Computed values

With ωB97X-D3(BJ), we obtain for SnHCl$_{3}$ + H$_{2}$ → SnH$_{2}$Cl$_{2}$ + HCl (gas-phase protonolysis) a length of the newly formed Sn–H bond in the first product of 1.69 angstrom, a Mayer bond order (MBO) of the newly formed Sn–H bond in the first product of 0.93, a partial atomic charge (Hirshfeld) on Sn in product 1 of 0.52 e, a newly formed H–Cl bond distance in product 2 of 1.28 angstrom and a MBO(H–Cl) for the new bond in the second product of 0.99.